Calculated properties

With PBE, we obtain for a (101)-oriented slab of RuNi (about 8 Å thick ({111} on the underlying cubic axes), with Cu for the outermost Ni) an electron work function of 4.99 eV.
With r²SCAN, we obtain for a (100)-oriented slab of silicon dioxide (about 8 Å thick, with Se for the outermost O) an electron work function of 3.58 eV.